r2SCAN gives the titanium nitride Ti9N8 (P-31m, #162) (spin-orbit: if heavy) a r2SCAN logarithmically averaged phonon energy ħω_log, with the spin-orbit coupling correction if any of 38.3 meV, an intrinsic London penetration depth from r²SCAN, with any correction for spin-orbit coupling of 68 nm, a ξ_clean (r²SCAN, incl. spin-orbit coupling correction, if any) of 82 nm, a spread of the SC gap Δ(k) over the FS (r2SCAN, incl. any SOC correction) of 37 % and a λ⟨ω²⟩ (r2SCAN, with any SOC correction) of 1123 meV².